Calculated properties

r2SCAN predicts that Ga on the Al site in Mn4AlGe (manganese aluminum germanide) (space group Pmc21) (substitution level 1/4) (remark: doubtful: the result may have an error that comes from the set-up or the analysis) has an average distance from the impurity site to the 12 nearest atoms of 2.727 Å.
r2SCAN predicts that Ag on the Hg site in HgP2 (mercury phosphide) (space group P63/mmc) (12.5% Ag doping) has an average distance from the impurity site to the 12 nearest atoms of 3.378 Å and a relative change in mean atomic volume of 3.515 %.